Simulation summary

InRbSSe [#10] | AK13 (remark: doubtful) | hole mass (harmonic mean over directions): 0.998 m_e
As5P3 [#1] | vdW-DF2 | hole mass (harmonic mean over directions): 0.376 m_e | shear modulus (Hill average): 11.15 GPa | Young's modulus (Hill average): 28.92 GPa | highest zone-centre vibration of the computed cell: 326.6 cm⁻¹ | energy of mixing from P and As in the Cmce structure: 36.79 meV/atom | Poisson's ratio (Hill average): 0.297
Al2NP [#160] | LAK | hole mass (harmonic mean over directions): 0.393 m_e
AsBa2SbZn [#11] | N12 | hole mass (harmonic mean over directions): 0.163 m_e
Al4As2CdP2S [#6] | r2SCAN+D4 | hole mass (harmonic mean over directions): 0.384 m_e | median energy of the optical transitions: 5.232 eV
CaZrO3 [R-3] | DFT (LDA) (remark: doubtful) | hole mass (harmonic mean over directions): 2.487 m_e
SScSe [#2] | DFT (r2SCAN) | hole mass (harmonic mean over directions): 0.379 m_e
KNa2GaH6 [Fm-3m] | DFT (r2SCAN) (remark: doubtful) | hole mass (harmonic mean over directions): 5.871 m_e
AsBaNa3Sb2Sr2 [#38] | DFT (PBEsol) | hole mass (harmonic mean over directions): 0.228 m_e | energy of mixing from Na3Ba3AsSb2 and Na3Sr3AsSb2 in the P-62m structure: 1.378 meV/atom
Ca2CdAsSb [Cmc21] | DFT (PBEsol) | hole mass (harmonic mean over directions): 0.271 m_e | shear modulus (Hill average): 25.28 GPa | Young's modulus (Hill average): 63.49 GPa | Poisson's ratio (Hill average): 0.256 | longitudinal speed of sound in a polycrystal: 4.004 km/s
CdCl2 [R-3m], sheet, 1 layer | DFT (LDA) | hole mass (harmonic mean over directions): 1.004 m_e
tolovkite (IrSbS) [P213] | DFT (r2SCAN) | hole mass (harmonic mean over directions): 0.481 m_e
Hf3S4Se4Ti [#8], freestanding sheet, 1 ML | r2SCAN+rVV10 | hole mass (harmonic mean over directions): 0.197 m_e
ClCuSeTe [#14], freestanding sheet, 2-layer slab | r2SCAN+D3(BJ) | hole mass (harmonic mean over directions): 1.272 m_e
CrITe2 [#12], freestanding sheet, 1 ML | HSE06+D3(BJ) | hole mass (harmonic mean over directions): 0.345 m_e | largest spin moment on one atom: 3.427 μB
Ba3Hf2MnO9 [P-3m1] | rMS-RPBEl (remark: doubtful) | hole mass (harmonic mean over directions): 1.676 m_e